{"formula": "tetragonal In3Ga4Sb7", "sg": "#119", "case": "neutral vacancy on the Sb sublattice (V_Sb) (site 2 of 4), 28-atom cell, from the pure elements", "xc": "DFT (PBEsol)", "energy of formation [eV]": 2.07}
{"formula": "HfSn2S3Se3", "case": "neutral Sn-on-S antisite (Sn_S) (next to 3 Sn) in a sheet, 27-atom cell, from the pure elements", "xc": "r²SCAN+SOC", "remark": "doubtful: it includes the strain energy of another functional's geometry", "energy of formation [eV]": 1.61}